ωB97X-D3(BJ) predicts that the vapor-phase conversion of Ti(CH3)2Br2 and Al(CH3)3 into Ti(CH3)3Br and Al(CH3)2Br by exchange of ligands has a Ti-Br distance (reacting bond in the first reactant) of 2.34 Å, a Ti-Br Mayer bond order (reacting bond in the first reactant) of 1.10, a Hirshfeld charge on the Ti in the first reactant of 0.43 e, a Al-C distance (reacting bond in the second reactant) of 1.96 Å, a Al-C Mayer bond order (reacting bond in the second reactant) of 1.05 and a Hirshfeld charge on the Al in the second reactant of 0.59 e.